W3Ru4Ti in I4/mmm, on the lattice of Nb3Ru4Ti by r²SCAN → c33 317.0 GPa, c44 91.09 GPa, Voigt-Reuss-Hill Poisson ratio ν_VRH 0.348, longitudinal sound velocity v_l (polycrystalline) 5.080 km s⁻¹, v_t (polycrystal) 2.452 km s⁻¹, θ_D^el 329.5 K
YScTe in P4/nmm, No. 129 by r²SCAN → c33 117.4 GPa, c44 43.58 GPa, Voigt-Reuss-Hill Poisson ratio ν_VRH 0.274, longitudinal sound velocity v_l (polycrystalline) 4.618 km s⁻¹, v_t (polycrystal) 2.576 km s⁻¹, θ_D^el 291.5 K
BaSrPCl in R3m, No. 160 by GGA-PBEsol → c33 42.32 GPa, c44 19.12 GPa, Voigt-Reuss-Hill Poisson ratio ν_VRH 0.261, longitudinal sound velocity v_l (polycrystalline) 3.839 km s⁻¹, v_t (polycrystal) 2.185 km s⁻¹, θ_D^el 229.1 K
Ca2AuP in R3m, No. 160 by LC-ωPBE+SOC → c33 52.66 GPa, c44 15.02 GPa, Voigt-Reuss-Hill Poisson ratio ν_VRH 0.288, longitudinal sound velocity v_l (polycrystalline) 3.664 km s⁻¹, v_t (polycrystal) 2.000 km s⁻¹, θ_D^el 220.1 K
MnRh2Cd4 in P4/mmm, No. 123, lattice parameters set to MnRh2Ga4 values by GGA-PBEsol → c33 344.5 GPa, c44 94.40 GPa, maximum atom-resolved spin moment 3.185 μ_B, Voigt-Reuss-Hill Poisson ratio ν_VRH 0.415, longitudinal sound velocity v_l (polycrystalline) 5.687 km s⁻¹, v_t (polycrystal) 2.171 km s⁻¹
Mg3Pt2In2 in R-3m, No. 166 by GGA-PBEsol → c33 147.3 GPa, c44 26.07 GPa, Voigt-Reuss-Hill Poisson ratio ν_VRH 0.370, longitudinal sound velocity v_l (polycrystalline) 3.895 km s⁻¹, v_t (polycrystal) 1.770 km s⁻¹, θ_D^el 222.8 K
AgIrS2 in P-3m1, No. 164 by GGA-PBEsol → c33 146.3 GPa, c44 1.33 GPa, Voigt-Reuss-Hill Poisson ratio ν_VRH 0.443
MgTi3Ru4 in R-3m, No. 166, lattice parameters set to MgTi3Fe4 values by GGA-PBEsol → c33 492.9 GPa, c44 138.2 GPa, Voigt-Reuss-Hill Poisson ratio ν_VRH 0.328, longitudinal sound velocity v_l (polycrystalline) 7.387 km s⁻¹, v_t (polycrystal) 3.734 km s⁻¹, θ_D^el 536.3 K
ordered CdSe0.5Te0.5 in R3m, No. 160 by r²SCAN → c33 73.56 GPa, c44 12.55 GPa, Voigt-Reuss-Hill Poisson ratio ν_VRH 0.354, longitudinal sound velocity v_l (polycrystalline) 3.400 km s⁻¹, v_t (polycrystal) 1.618 km s⁻¹, θ_D^el 170.7 K
Ta2WMo5 in I4/mmm by GGA-PBEsol → c33 472.0 GPa, c44 105.8 GPa, Voigt-Reuss-Hill Poisson ratio ν_VRH 0.304, longitudinal sound velocity v_l (polycrystalline) 5.670 km s⁻¹, v_t (polycrystal) 3.009 km s⁻¹, θ_D^el 398.5 K
Mg2Pt9Ru in P4/mmm, No. 123 by HSE → c33 326.7 GPa, c44 104.1 GPa, Voigt-Reuss-Hill Poisson ratio ν_VRH 0.325, longitudinal sound velocity v_l (polycrystalline) 4.475 km s⁻¹, v_t (polycrystal) 2.277 km s⁻¹, θ_D^el 308.5 K
cadmium selenide in P63/mmc, No. 194 by GGA-PBEsol → c33 118.0 GPa, c44 7.31 GPa, Voigt-Reuss-Hill Poisson ratio ν_VRH 0.412, longitudinal sound velocity v_l (polycrystalline) 3.558 km s⁻¹, v_t (polycrystal) 1.377 km s⁻¹, θ_D^el 164.1 K; vs experimental value: CdSe (P63mc): Poisson's ratio = 0.37, longitudinal speed of sound = 3.63 km/s, transverse speed of sound = 1.54 km/s (300 K), Debye temperature = 181 K
CuCoGe in P-62m by GGA-PBEsol → c33 157.3 GPa, c44 83.19 GPa, Voigt-Reuss-Hill Poisson ratio ν_VRH 0.376, longitudinal sound velocity v_l (polycrystalline) 5.063 km s⁻¹, v_t (polycrystal) 2.259 km s⁻¹, θ_D^el 330.1 K
o-MAX TiMo2AlC2 by HSE → c33 397.8 GPa, c44 169.8 GPa, Voigt-Reuss-Hill Poisson ratio ν_VRH 0.271, longitudinal sound velocity v_l (polycrystalline) 7.875 km s⁻¹, v_t (polycrystal) 4.411 km s⁻¹, θ_D^el 640.8 K
MnFe2Al in P4/mmm, No. 123 by GGA-PBEsol → c33 209.6 GPa, c44 140.0 GPa, maximum atom-resolved spin moment 2.143 μ_B, magnetocrystalline anisotropy K per atom (K > 0 for an easy axis) -0.016 meV atom⁻¹, uniaxial magnetocrystalline anisotropy constant K_u (positive for easy axis) -0.222 MJ/m³, orbital moment of the most magnetic element 0.013 μ_B
Ca3AsClBr2 in P4/mmm by r²SCAN → c33 89.17 GPa, c44 19.36 GPa, Voigt-Reuss-Hill Poisson ratio ν_VRH 0.225, longitudinal sound velocity v_l (polycrystalline) 4.816 km s⁻¹, v_t (polycrystal) 2.868 km s⁻¹, θ_D^el 307.9 K
Al5WCo4 in P4/mmm, No. 123 by GGA-PBEsol → c33 199.6 GPa, c44 136.7 GPa, Voigt-Reuss-Hill Poisson ratio ν_VRH 0.307, longitudinal sound velocity v_l (polycrystalline) 6.334 km s⁻¹, v_t (polycrystal) 3.343 km s⁻¹, θ_D^el 485.7 K
CaLiSeF in P4/nmm, No. 129, lattice parameters set to SrLiSeF values by GGA-PBEsol → c33 61.62 GPa, c44 11.91 GPa, Voigt-Reuss-Hill Poisson ratio ν_VRH 0.263, longitudinal sound velocity v_l (polycrystalline) 4.259 km s⁻¹, v_t (polycrystal) 2.415 km s⁻¹, θ_D^el 301.6 K
MoPt4 in R-3m by GGA-PBEsol → c33 474.0 GPa, c44 69.57 GPa, Voigt-Reuss-Hill Poisson ratio ν_VRH 0.367, longitudinal sound velocity v_l (polycrystalline) 4.532 km s⁻¹, v_t (polycrystal) 2.079 km s⁻¹, θ_D^el 282.7 K
Ca2LuPt7P3 in I-4m2, No. 119 by r²SCAN → c33 248.4 GPa, c44 61.23 GPa, Voigt-Reuss-Hill Poisson ratio ν_VRH 0.336, longitudinal sound velocity v_l (polycrystalline) 4.340 km s⁻¹, v_t (polycrystal) 2.156 km s⁻¹, θ_D^el 278.3 K
YPdSi in P63/mmc, No. 194 by HSE → c33 77.31 GPa, c44 56.86 GPa, Voigt-Reuss-Hill Poisson ratio ν_VRH 0.320, longitudinal sound velocity v_l (polycrystalline) 4.797 km s⁻¹, v_t (polycrystal) 2.467 km s⁻¹, θ_D^el 306.6 K
Ta4MgC2As in P-6m2, No. 187 by r²SCAN → c33 262.8 GPa, c44 120.7 GPa, Voigt-Reuss-Hill Poisson ratio ν_VRH 0.216, longitudinal sound velocity v_l (polycrystalline) 5.079 km s⁻¹, v_t (polycrystal) 3.055 km s⁻¹, θ_D^el 407.8 K
La2Au6Tl in P-3m1, No. 164 by GGA-PBEsol → c33 144.5 GPa, c44 34.86 GPa, Voigt-Reuss-Hill Poisson ratio ν_VRH 0.411, longitudinal sound velocity v_l (polycrystalline) 2.979 km s⁻¹, v_t (polycrystal) 1.159 km s⁻¹, θ_D^el 139.2 K
ZrHfSi in I4/mmm by GGA-PBEsol → c33 295.2 GPa, c44 77.49 GPa, Voigt-Reuss-Hill Poisson ratio ν_VRH 0.283, longitudinal sound velocity v_l (polycrystalline) 5.095 km s⁻¹, v_t (polycrystal) 2.803 km s⁻¹, θ_D^el 350.3 K